Calculations on Rb2PdH2 (space group I4/mmm) with HSE06 yield a c44 of 5.03 GPa, a VRH Poisson's ratio of 0.275, a longitudinal wave velocity of the polycrystalline aggregate of 2.616 km/s, a transverse wave speed c_T in a polycrystalline solid of 1.458 km/s and a Debye temperature derived from elastic moduli of 166.9 K.

With HSE03, we obtain for a (100)-oriented ZrTi4Ir surface (space group #12) (12.1 Å film) a calculated band gap of 0.0 eV.

Calculations on Ta2WVS8 (space group #25) with rVV10 yield a DOS within ~0.4 eV of E_F of 0.425 states/eV per atom, a spin polarization near the Fermi level of -13.29 % and a largest on-site spin moment of 1.097 Bohr magnetons.

With r²SCAN, we obtain for a neutral N vacancy (site 10 of 16) in Si5Ge7N16 (space group P1) (28-atom cell) a total spin magnetic moment of the cell of 1 Bohr magnetons and a largest on-site spin moment of 0.252 Bohr magnetons.

Calculations on Zr substituting for Ti in LiNbO3-type MgTiO3 (space group R3c) (1 in 8) with r²SCAN yield a ΔE_sub of -0.7 eV.

Calculations on TlNbOBr4 (space group #5) with optB88-vdW yield a reciprocal of the direction-averaged inverse hole effective mass of 0.593 mₑ.

With r²SCAN, we obtain for a (110)-oriented K2MnHgCl6 surface (space group #2) (10.8 Å film) (remark: not the ground state) a net magnetic moment μ of 0.5 Bohr magnetons per atom.

Calculations on a neutral B interstitial in W3RhB3 (space group Cmcm) (42-atom cell, from the pure elements) with vdW-DF2 (remark: doubtful: it includes the strain energy of another functional's geometry) yield a defect formation enthalpy ΔH_f of 4.2 eV.